r2SCAN+rVV10 predicts that amorphous Ge35Te44Se21 (remark: a learned potential made the glass; this method failed its lab check; its conductivities tend to be low) has a Allen-Feldman thermal conductivity (100 K) of 0.130 W/(m K), a Allen-Feldman thermal conductivity (150 K) of 0.135 W/(m K), a Allen-Feldman thermal conductivity (200 K) of 0.137 W/(m K), a Allen-Feldman thermal conductivity (250 K) of 0.138 W/(m K), a Allen-Feldman thermal conductivity (400 K) of 0.140 W/(m K) and a Allen-Feldman thermal conductivity (500 K) of 0.140 W/(m K).
r2SCAN+rVV10 predicts that Ge17Sb30Te34Se19 glass (at.%) (remark: a learned potential made the glass; this method failed its lab check; its conductivities tend to be low) has a Allen-Feldman thermal conductivity (600 K) of 0.166 W/(m K).
r2SCAN+rVV10 predicts that amorphous Ta33W31Ba19Ti17 oxide (remark: a learned potential made the glass; this method failed its lab check; its conductivities tend to be low) has a Allen-Feldman thermal conductivity (600 K) of 0.562 W/(m K).
r2SCAN+rVV10 gives Ge22As19Te28Se31 glass (at.%) (remark: a learned potential made the glass; this method failed its lab check; its conductivities tend to be low) a Allen-Feldman thermal conductivity (100 K) of 0.124 W/(m K), a Allen-Feldman thermal conductivity (150 K) of 0.130 W/(m K), a Allen-Feldman thermal conductivity (200 K) of 0.132 W/(m K), a Allen-Feldman thermal conductivity (250 K) of 0.133 W/(m K), a Allen-Feldman thermal conductivity (400 K) of 0.135 W/(m K) and a Allen-Feldman thermal conductivity (500 K) of 0.135 W/(m K).
r2SCAN+rVV10 gives (Nb2O5)0.78(La2O3)0.22 glass (remark: a learned potential made the glass; this method failed its lab check; its conductivities tend to be low) a Allen-Feldman thermal conductivity (100 K) of 0.381 W/(m K), a Allen-Feldman thermal conductivity (150 K) of 0.517 W/(m K), a Allen-Feldman thermal conductivity (200 K) of 0.613 W/(m K), a Allen-Feldman thermal conductivity (250 K) of 0.682 W/(m K), a Allen-Feldman thermal conductivity (400 K) of 0.799 W/(m K) and a Allen-Feldman thermal conductivity (500 K) of 0.837 W/(m K).
r2SCAN+rVV10 predicts that Ge14Sb33Se53 glass (at.%) (remark: a learned potential made the glass; this method failed its lab check; its conductivities tend to be low) has a Allen-Feldman thermal conductivity (600 K) of 0.161 W/(m K).
r2SCAN+rVV10 predicts that (ZnO)0.578(Ga2O3)0.156(SiO2)0.197(GeO2)0.069 glass (remark: a learned potential made the glass; this method failed its lab check; its conductivities tend to be low) has a Allen-Feldman thermal conductivity (600 K) of 0.785 W/(m K).
r2SCAN+rVV10 predicts that (TiO2)0.857(La2O3)0.143 glass (remark: a learned potential made the glass; this method failed its lab check; its conductivities tend to be low) has a Allen-Feldman thermal conductivity (600 K) of 1.13 W/(m K).